{"formula": "LaCuZn", "sg": "Pmma", "xc": "r2SCAN meta-GGA", "K0 [GPa]": 62}
{"formula": "TiNb₂AlB₈", "sg": "P6/mmm, no. 191", "xc": "r2SCAN meta-GGA", "K0 [GPa]": 251}
{"formula": "Dy₂Mo₂O₇", "sg": "I4₁/a, no. 88", "xc": "r²SCAN+U", "K0 [GPa]": 200}
{"formula": "HoNiGa₄", "sg": "Cmcm, no. 63", "xc": "r2SCAN meta-GGA", "K0 [GPa]": 101}